DFT results

[rev-vdW-DF2//r2SCAN+rVV10] SiMe2Cl2 adsorbed on bare α-Al2O3(0001), coverage 0.73 per nm², reacted: split into SiC2H6Cl (on O) and Cl (on Al), 1 Si-Cl bond opened (remark: not checked against measurements; other products may be lower): adsorption energy with surface reaction, referenced to the gas-phase molecule (exothermic negative) = -1.86 eV